Calculated properties

Q: What does hybrid DFT (HSE06) give for Pt5InGe (space group P4/mmm)?
A: The K_0 is 212 GPa.

Q: What does SevenNet-l3i5 (machine-learned potential) give for Y2CoPt (space group P4/mmm)?
A: The K_0 is 92 GPa.